First-principles data

tetragonal AgAuF4 (silver tetrafluoroaurate) (space group I4/mcm, tetragonal), neutral Ag-on-Au antisite defect (AgAu), 24-atom simulation cell, with respect to the elemental phases / r2SCAN+D4 (remark: doubtful: it includes the strain energy of another functional's geometry) / defect formation enthalpy ΔH_f: -0.2 eV
trigonal PtSnSSe3 (space group P3m1, trigonal), neutral missing S atom (VS), 24-atom simulation cell, with respect to the elemental phases / MACE-MPA-0 (machine-learned potential) (remark: doubtful: it includes the strain energy of another functional's geometry) / defect formation enthalpy ΔH_f: 1.1 eV
CdHgSe2 (space group P1), neutral O interstitial, 24-atom cell, from the pure elements / GGA-PBEsol / defect formation enthalpy ΔH_f: 0.2 eV
rhombohedral ordered Sn0.2Si0.8C (space group R3m, rhombohedral), neutral missing C atom (VC) (site 4 of 5), 40-atom simulation cell, with respect to the elemental phases / PBE+D3 (remark: doubtful: it includes the strain energy of another functional's geometry) / defect formation enthalpy ΔH_f: -0.3 eV
monoclinic MgH4O2Cl2 (space group C2/m, monoclinic), neutral missing O atom (VO), 36-atom simulation cell, with respect to the elemental phases / SevenNet-l3i5 (machine-learned potential) / defect formation enthalpy ΔH_f: 3.5 eV
o-hafnium oxide (space group Pca2_1, orthorhombic), neutral missing Hf atom (VHf), oxygen-rich, 24 atoms/cell / GGA-PBEsol / defect formation enthalpy ΔH_f: 5.9 eV
Cs2PtC2 (space group P-3m1), neutral Cs vacancy, 30-atom cell, from the pure elements / PET-OMat-S (machine-learned potential) / defect formation enthalpy ΔH_f: 0.9 eV
trigonal HgCd2S2Se (space group P3m1, trigonal), neutral Cd-on-Hg antisite defect (CdHg), 24-atom simulation cell, with respect to the elemental phases / SevenNet-0 (machine-learned potential) / defect formation enthalpy ΔH_f: -1.0 eV